Calculations on Cu3Au-type Mg$_3$In (r²SCAN geometry) with LAK yield an average Fermi velocity of 12.3 ×10⁵ m/s.

Calculations on hexagonal Hf$_5$CuPb$_3$ intermetallic (P6$_3$/mcm, No. 193) (r²SCAN geometry) with DFT-HSE06 yield an average Fermi velocity of 3.79 ×10⁵ m/s.